Calculated properties

r2SCAN run on the bcc Mo(110) / CsCl-type RuAl(110) junction, listed from the bottom up, matched at 4:2 surface cells, strained by up to 2.8%, close-packed rows parallel (remark: an idealized interface) finished: Mo–RuAl interlayer spacing (Mo bottom, RuAl top) = 2.20 angstrom, shortest interfacial Mo–Al bond length, lower Mo to upper RuAl = 2.78 angstrom, shortest interfacial Mo–Ru bond length, lower Mo to upper RuAl = 2.59 angstrom
transition-state theory on rev-vdW-DF2//r2SCAN+rVV10 run on a-SiO2 with a surface OH coverage of 4.1 per nm², reaction [C11H19O2]* + Hf(NMe2)4 → NMe2* + [C11H19O2]Hf(NMe2)3 (Hf(NMe2)4 = tetrakis(dimethylamido)hafnium) at a full inhibitor layer of 2,2,6,6-tetramethyl-3,5-heptanedione (enol) (bound by Hthd + OH* → C11H19O2* + H2O; 1.4 per nm²), lateral cell area 1.45 nm², under 10 Pa of gas (remark: not checked against measurements; a higher saddle may lie on the way; one patch of a glass that a learned potential made; the reference layer relaxed to a lower form; the slab has a lower form; with estimated vibrations) finished: log10 of the net rate per site in s⁻¹ at 150 °C, ignoring competing reactions = -37.2, log10 of the net rate per site in s⁻¹ at 250 °C, ignoring competing reactions = -31.1, log10 of the net rate per site in s⁻¹ at 350 °C, ignoring competing reactions = -27.0
r2SCAN-D4//ωB97X-D3(BJ) run on gas-phase dissociative electron attachment e⁻ + Mo(NtBu)Br2 → MoBr2 + NtBu⁻ (remark: not checked against measurements) finished: thermodynamic threshold energy at 0 K = 4.57 eV
rev-vdW-DF2 run on adlayer of Cp on Ni-terminated δ-Ni2Si(100) (axes b < a < c), surface cell area 1.57 nm² (remark: not checked against measurements) finished: average formation energy per adsorbate at a coverage of 0.6 nm⁻², relative to gas-phase CH4 and H2 = 4.47 eV, average formation energy per adsorbate at a coverage of 1.3 nm⁻², relative to gas-phase CH4 and H2 = 4.51 eV, average formation energy per adsorbate at a coverage of 1.9 nm⁻², relative to gas-phase CH4 and H2 = 4.53 eV, average formation energy per adsorbate at a coverage of 2.5 nm⁻², relative to gas-phase CH4 and H2 = 4.78 eV, average formation energy per adsorbate at a coverage of 3.2 nm⁻², relative to gas-phase CH4 and H2 = 5.01 eV, average formation energy per adsorbate at a coverage of 3.8 nm⁻², relative to gas-phase CH4 and H2 = 5.29 eV
r2SCAN ΔSCF on r2SCAN+rVV10 geometries run on Si(100)-(2×1) slab with one OH at the same end of every dimer in a row and one H at the opposite end, O atom (in CO; bonded to C) of reacted CO (inserted into a surface Si-Si bond), θ = 0.85 nm⁻² (remark: not checked against measurements; other products may be lower) finished: O 1s binding-energy shift excluding final-state relaxation, relative to O bound to C in gaseous CO = -2.46 eV
r2SCAN run on HfO2 in No. 14, decohesion between adjacent (-111) planes, baddeleyite cell, a < b < c, β = 100°, O/O-terminated cleavage through a 0.67 Å interlayer gap finished: normal traction T_n at rigid opening δ = 0.15 Å = 20.3 GPa, normal traction T_n at rigid opening δ = 0.3 Å = 27.6 GPa, normal traction T_n at rigid opening δ = 0.4 Å = 28.6 GPa, normal traction T_n at rigid opening δ = 0.45 Å = 28.4 GPa, normal traction T_n at rigid opening δ = 0.6 Å = 26.1 GPa, normal traction T_n at rigid opening δ = 0.8 Å = 21.5 GPa
r2SCAN+rVV10 run on perovskite CaTiO3 with 1 Ca vacancy and 1 O vacancy in 8 formula units, lowest arrangement found, stress-free, space group P1, pseudocubic axes a ≤ b ≤ c (remark: not checked against measurements; functionals give different space groups; the cell is polar, so this may be a frozen ferroelectric's response; includes local shifts around the defects) finished: ionic polarisation (point-charge model, formal valences) = 17.9 μC/cm2
PBE0-D3(BJ)//ωB97X-D3(BJ) run on gaseous InH(OMe)2, name: hydridodimethoxoindium (remark: not checked against measurements) finished: vertical ionization energy = 9.16 eV, adiabatic ionization potential with rearrangement of the cation = 8.11 eV, adiabatic electron affinity (AEA) = 1.05 eV, anion vertical detachment energy = 1.96 eV
r2SCAN + dilute-defect thermodynamics run on TiSi2 in Fddd, interstitial Si, in an open site, not as a dumbbell, lowest such form found, with a the shortest axis and c the longest (remark: not checked against measurements) finished: apparent activation energy of defect formation at 300 °C in the perfectly stoichiometric compound = 2.37 eV, apparent defect formation energy at 300 °C, 0.2 at.% excess Si = 1.30 eV, apparent defect formation energy at 300 °C, 0.2 at.% excess Ti = 3.15 eV
r2SCAN-D4//ωB97X-D3(BJ) run on electron-induced loss of a singly charged chlorine cation from gas-phase CoFCl leaving neutral CoF and 2 free electrons (remark: not checked against measurements; a ground state's spin is unsure) finished: thermodynamic threshold energy at 0 K = 17.35 eV
RPBE//rev-vdW-DF2 run on reaction Ru(PhEt)(chd)(g) + 28 H2O(g) → Ru(s) + 14 CO2(g) + 37 H2(g), PhEt: ethylbenzene, chd: 1,3-cyclohexadiene (remark: this method missed its lab check, putting depositions too far uphill) finished: electronic contribution to the reaction energy = 11.40 eV, reaction free energy ΔG(T = 200 °C, p_i = 1 bar for each gas) = -6.45 eV, reaction free energy ΔG(T = 300 °C, p_i = 1 bar for each gas) = -8.80 eV, reaction free energy ΔG(T = 400 °C, p_i = 1 bar for each gas) = -11.26 eV
RPBE//rev-vdW-DF2 run on MoBr2* dissociation to MoBr* + Br* at the (110) surface of molybdenum (remark: the barrier may be too low, as DFT didn't follow the whole path) finished: reaction barrier measured from the adsorbed reactant = 0.43 eV
r2SCAN+rVV10//rev-vdW-DF2 run on elementary step *Al(acac)I → *Al(acac) + *I on the Al/Sc termination of Al3Sc(111), acac: acetylacetonate (remark: this method puts whole depositions too far uphill) finished: Δ_rE for separately adsorbed species = 0.17 eV
HSE06 run on baddeleyite (ZrO2), Mg interstitial (remark: a lower state may be missing; a charge may not be stable; the host's gap may be too narrow; this method missed its lab check) finished: double donor level (+2/+1) above E_v = 4.75 eV, double donor level (+2/+1) below E_c = 0.52 eV, donor level (+1/0) above E_v = 4.78 eV, donor level (+1/0) below E_c = 0.48 eV
PBEsol run on Cu in No. 225, foreign Ag atom on the (111) crystal face, Ag dopant occupying a surface Cu lattice site at the step foot, one dopant per 7.6 Å step length, non-reconstructed (332) vicinal slab, 11.7 Å terraces, close-packed B-step with a triangular microfacet finished: height relative to the unrelaxed step edge = -1.93 angstrom, lateral position relative to the bulk-terminated step edge (lower-terrace side positive) = 0.85 angstrom, minimum Ag-Cu distance = 2.53 angstrom
PBEsol + Landauer transport run on Σ55 (9-52)[11-2] symmetric tilt grain boundary in fcc Al (remark: the same calculation in r2SCAN missed its lab check) finished: Sharvin-corrected specific resistance = 0.311 fΩ m², ⟨R⟩, average electron reflection probability = 31.7 %, Landauer conductance divided by cross-sectional area = 1.018 ×10¹⁵ S/m²